{"formula": "zinc-blende SiGe", "sg": "#216", "case": "germanium–silicon divacancy, an ordered alloy, charge +1, spin 1/2, about Cs symmetry, nucleus: Si with 4 Ge at 2.40 to 2.41 Å, 3.92 Å from the atom with the most spin", "xc": "PBEsol on HSE06 geometries", "Voronoi atomic spin population ρ [electrons]": 0.032}